Simulation summary

PdY₂Ge (space group Amm2), (010) slab, slab thickness = 7.7 Å | r2SCAN | surface energy 1.42 J/m^2
zirconium pentatelluride (space group Cmcm), Zr-site Co, 1-in-6 replacement | r2SCAN (remark: doubtful: it includes the strain energy of another functional's geometry) | energy of substitution 4.65 eV